Simulation summary

α-cristobalite SiO₂ (101) with silanol number αOH = 4.9 nm⁻² (single silanols), O atom (in a molecule with no bond to the surface; bonded to H and C; donating an H bond to O) of intact adsorbed EtCOOH, areal coverage of 0.61 per square nanometer; HSE06 ΔSCF on r2SCAN+rVV10 geometries (remark: not checked against measurements); core-level O 1s binding-energy shift (relative to O bonded to H and C in gaseous EtCOOH): -0.67 eV
underdense amorphous InGaZnO₄ of density 4.75 g/cm³, O atom (neighbours Ga at 1.84 Å (which has 5 O), Zn at 1.88 Å (4 O), In at 2.09 Å (5 O); 2.75 Å from the defect) at interstitial H (charge -1; as H on metal; nearest metals In at 1.9 Å, In at 1.9 Å, Ga at 3.2 Å, Ga at 3.2 Å and Zn at 3.3 Å); LAK ΔSCF on r2SCAN geometries (remark: not checked against measurements; a learned potential made the glass; usually not the lowest form at this charge; includes a lasting rearrangement of the glass; without the cell's charged background, about 0.2 eV higher per unit of positive charge); O 1s BE shift vs. mean O BE of the defect-free film: -0.79 eV
Si(100)-(2×1), with one H on each dimer atom, O atom (in C2H5O; bonded to C, and to Si of the surface) of reacted MeCHO (turned into C2H5O (with H from the slab, on Si)), coverage 0.85 per nm²; HSE06 ΔSCF on r2SCAN+rVV10 geometries (remark: not checked against measurements; other products may be lower); core-level O 1s binding-energy shift (relative to O bonded to C in gaseous MeCHO): -2.29 eV
Al2O3 on Al0.25Ga0.75N(0001), O atom (bonded to 3 Al at 1.71 to 1.87 Å; 2.7 Å from the defect's centre; 5.2 Å into the amorphous Al2O3 from the interface at the Ga face (0001) of Al0.25Ga0.75N) at an O vacancy (charge +1; spin moment 1 μB; 3.2 Å into the amorphous Al2O3 from the interface at the N face (000-1) of Al0.25Ga0.75N) in a stack; r2SCAN ΔSCF on HSE06 geometries (remark: atoms' shifts narrowly missed their lab check; one small model of the interface; the glass has partly ordered; the mean of any spin-split line); O 1s binding energy shift with respect to the same atom without the defect: 0.69 eV